First-principles data

one Re atom on defect-free freestanding single-layer 1H-WS2
functional: r2SCAN+rVV10
remark: this method missed its lab check
relative energy of the pass-through transition state (zero: Re atom in its bulk): 8.96 eV

one Re atom on free-standing pristine monolayer 1T-TiS2
functional: r2SCAN+rVV10
remark: this method missed its lab check
energy at the most stable site relative to bulk Re: 2.14 eV
relative energy of the pass-through transition state (zero: Re atom in its bulk): 3.97 eV

one rhenium atom on an unsupported 1H-TaS2 monolayer with a pair of sulfur vacancies stacked directly above one another in the two faces
functional: rev-vdW-DF2
remark: the same calculation in r2SCAN+rVV10 missed its lab check
energy at the most stable site relative to bulk Re: 1.13 eV
relative energy of the pass-through transition state (zero: Re atom in its bulk): 3.49 eV
relative energy of the deepest site (zero: adatom on pristine sheet): -0.72 eV
relative energy of the pass-through transition state (zero: adatom on pristine sheet): 1.64 eV